Au2La4O (Cmce)
functional: r2SCAN
Fermi-level DOS projected onto La 5d orbitals (per eV per La atom): 1.09
Fermi-level DOS projected onto La 4f orbitals (per eV per La atom): 0.11
Fermi-level DOS projected onto Au 5d orbitals (per eV per Au atom): 0.098
Fermi-level DOS projected onto O 2p orbitals (per eV per O atom): 0.035